Sn2Si3Ge5 (Cm), neutral Sn vacancy (site 1 of 2), 30-atom cell, from the pure elements
functional: DFT (r2SCAN)
remark: doubtful: it includes the strain energy of another functional's geometry
E$_{f}$: 1.35 eV

novgorodovaite (CaCH$_{2}$O$_{3}$Cl), neutral interstitial Li ($\mathrm{Li_{i}}$), 32-atom supercell, referenced to the pure elements
functional: PBE+D3
remark: doubtful: it includes the strain energy of another functional's geometry
E$_{f}$: -0.50 eV

TiN (titanium nitride) (#139), neutral Ti vacancy defect ($\mathrm{Vac_{Ti}}$), in-plane strain: +0.75% biaxial, plane: (001), cell size: 54 atoms, μ_Ti at the Ti-rich limit
functional: DFT (r2SCAN)
remark: doubtful
E$_{f}$: 3.06 eV

beta-lithium arsenate, neutral Li self-interstitial ($\mathrm{Li_{i}}$), 32-atom supercell, referenced to the pure elements
functional: DFT-PBEsol
E$_{f}$: 0.98 eV

InGa$_{5}$P$_{2}$As$_{4}$ (#6), neutral As vacancy defect ($\mathrm{Vac_{As}}$) (site 1 of 4), 24-atom supercell, referenced to the pure elements
functional: DFT (LDA)
E$_{f}$: 2.64 eV

WMo$_{3}$Te$_{8}$ (#44), neutral Te vacancy defect ($\mathrm{Vac_{Te}}$) (site 4 of 4), 24-atom supercell, referenced to the pure elements
functional: PET-OMAD-S (machine-learned potential)
remark: doubtful: it includes the strain energy of another functional's geometry
E$_{f}$: 3.16 eV

SnPtS4 (P2/m), neutral S vacancy (next to 1 Pt and 2 Sn), 24-atom cell, from the pure elements
functional: PBE+D3(BJ)
E$_{f}$: 1.86 eV

W3MoSe8 (Pmm2), neutral Se vacancy (site 4 of 4), 24-atom cell, from the pure elements
functional: rev-vdW-DF2
E$_{f}$: 3.09 eV

GaAlO$_{3}$ (#161), neutral Ga vacancy defect ($\mathrm{Vac_{Ga}}$), 40-atom supercell, referenced to the pure elements
functional: r²SCAN+rVV10
remark: doubtful: it includes the strain energy of another functional's geometry
E$_{f}$: 9.70 eV

TaSi4C5 (P3m1), neutral Si-on-Ta antisite, 40-atom cell, from the pure elements
functional: DFT-PBE
remark: doubtful: it includes the strain energy of another functional's geometry
E$_{f}$: -0.53 eV

Ru$_{2}$B$_{3}$ (#194), neutral Ru vacancy defect ($\mathrm{Vac_{Ru}}$), supercell of 40 atoms, under boron-rich conditions
functional: PET-OMAD-S (machine-learned potential)
E$_{f}$: 3.05 eV

TaTiSi$_{2}$ (#65), neutral Ti vacancy defect ($\mathrm{Vac_{Ti}}$), 32-atom supercell, referenced to the pure elements
functional: SevenNet-l3i5 (machine-learned potential)
remark: doubtful: it relaxed to a cell whose proportions differ from the given one's by over 8%
E$_{f}$: 2.00 eV

beta-silicon nitride, neutral N self-interstitial ($\mathrm{N_{i}}$), supercell of 28 atoms, under nitrogen-rich conditions
functional: DFT-PBE
E$_{f}$: 5.15 eV

In$_{2}$GaSb$_{3}$ (#156), neutral In vacancy defect ($\mathrm{Vac_{In}}$) (site 2 of 2), 24-atom supercell, referenced to the pure elements
functional: DFT (r2SCAN)
E$_{f}$: 2.65 eV

CuPt-ordered Ga2PAs (R3m), neutral As vacancy, 28-atom cell, from the pure elements
functional: DFT-PBE
E$_{f}$: 3.03 eV

Hf$_{3}$N$_{4}$ (hafnium(IV) nitride) (#220), neutral N vacancy defect ($\mathrm{Vac_{N}}$), supercell of 28 atoms, under nitrogen-rich conditions
functional: MACE-MPA-0 (machine-learned potential)
E$_{f}$: 3.92 eV